{"compound": "α-quartz SiO2", "space_group": "P3221", "system": "Ga on Si's site next to Mg on Si's site, in its lowest form at each charge", "method": "hybrid DFT (HSE06)", "remark": "the supercell may bias an open shell's anisotropy; not checked against measurements", "biaxial strain coefficient of the formation energy, (001) plane, tensile strain positive, charge state q = 0 [meV/%]": -45, "strain derivative of the defect formation energy for uniaxial stress along [100] (tensile strain positive), charge state 0, minimum over defect orientations [meV/%]": -34, "highest slope of formation energy vs. tensile strain among defect orientations, uniaxial stress along [100], charge 0 [meV/%]": 1}
{"compound": "monoclinic zirconium(IV) oxide", "space_group": "No. 14", "system": "Nb-for-Zr substitution neighboring a Mg-for-Zr substitution, charge-state-specific ground-state geometry", "method": "DD-r2SCAN", "remark": "the pair may not be bound; the supercell may bias an open shell's anisotropy; not checked against measurements", "strain derivative of the defect formation energy, dE_f/dε, for biaxial tension in the (001) plane, q = -3, EF at the VBM [meV/%]": -106, "slope of defect formation energy vs. tensile strain, uniaxial stress along [100], charge -3, Fermi level at the valence band edge [meV/%]": -146}
{"compound": "alpha-aluminum(III) oxide", "system": "Ge-for-Al substitution neighboring a C-for-O substitution, charge-state-specific ground-state geometry", "method": "DD-r2SCAN", "remark": "the supercell may bias an open shell's anisotropy; not checked against measurements", "strain derivative of the defect formation energy, dE_f/dε, for biaxial tension in the (001) plane, q = +1, EF at the VBM [meV/%]": -78, "lowest slope of formation energy vs. tensile strain among defect orientations, uniaxial stress along [100], charge +1, Fermi level at the valence band maximum [meV/%]": -41, "max. dE_f/dε over orientations (uniaxial stress ∥ [100], tensile ε > 0, q = +1, EF = E_VBM) [meV/%]": -13}
{"compound": "zircon-type ZrSiO4", "system": "F-for-O substitution neighboring an Al-for-Si substitution, charge-state-specific ground-state geometry", "method": "hybrid DFT (HSE06)", "remark": "the supercell may bias an open shell's anisotropy; not checked against measurements", "strain derivative of the defect formation energy, dE_f/dε, for biaxial tension in the (001) plane, q = -1, EF at the VBM [meV/%]": -127, "lowest slope of formation energy vs. tensile strain among defect orientations, uniaxial stress along [100], charge -1, Fermi level at the valence band maximum [meV/%]": -79, "max. dE_f/dε over orientations (uniaxial stress ∥ [100], tensile ε > 0, q = -1, EF = E_VBM) [meV/%]": -43}
{"compound": "α-quartz germanium(IV) oxide", "space_group": "No. 152", "system": "N-for-O substitution neighboring a Hf-for-Ge substitution, charge-state-specific ground-state geometry", "method": "DD-r2SCAN", "remark": "the pair may not be bound; the supercell may bias an open shell's anisotropy; not checked against measurements", "biaxial strain coefficient of the formation energy, (001) plane, tensile strain positive, charge state q = 0 [meV/%]": -74, "strain derivative of the defect formation energy for uniaxial stress along [100] (tensile strain positive), charge state 0, minimum over defect orientations [meV/%]": -53, "highest slope of formation energy vs. tensile strain among defect orientations, uniaxial stress along [100], charge 0 [meV/%]": 13}
{"compound": "cubic yttrium sesquioxide", "space_group": "No. 206", "system": "Hf-for-Y substitution neighboring a F-for-O substitution, charge-state-specific ground-state geometry", "method": "DD-r2SCAN", "remark": "the supercell may bias an open shell's anisotropy; not checked against measurements", "biaxial strain coefficient of the defect formation energy ((001) plane, tensile positive), lowest value over all orientations, charge state -1, Fermi energy at the valence-band edge [meV/%]": -53, "maximum dE_f/dε over defect orientations for biaxial tensile strain in the (001) plane, q = -1, EF at the VBM [meV/%]": -11, "lowest slope of formation energy vs. tensile strain among defect orientations, uniaxial stress along [110], charge -1, Fermi level at the valence band maximum [meV/%]": -46, "max. dE_f/dε over orientations (uniaxial stress ∥ [110], tensile ε > 0, q = -1, EF = E_VBM) [meV/%]": 31}
{"compound": "ordered Hf0.5Zr0.5O2", "space_group": "No. 7", "system": "Sr-for-Hf substitution neighboring a N-for-O substitution, ordered alloy, ground-state structure in each charge state", "method": "DFT (r2SCAN)", "remark": "the supercell may bias an open shell's anisotropy; not checked against measurements", "strain derivative of the defect formation energy, dE_f/dε, for biaxial tension in the (001) plane, q = +2, EF at the VBM [meV/%]": -270, "slope of defect formation energy vs. tensile strain, uniaxial stress along [100], charge +2, Fermi level at the valence band edge [meV/%]": -174}
{"compound": "beta-Ga2O3", "space_group": "C2/m", "system": "Fe on Ga's site next to Sn on Ga's site, in its lowest form at each charge", "method": "hybrid DFT (HSE06)", "remark": "the supercell may bias an open shell's anisotropy; not checked against measurements", "strain derivative of the defect formation energy, dE_f/dε, for biaxial tension in the (001) plane, q = +1, EF at the VBM [meV/%]": -128, "slope of defect formation energy vs. tensile strain, uniaxial stress along [100], charge +1, Fermi level at the valence band edge [meV/%]": -23}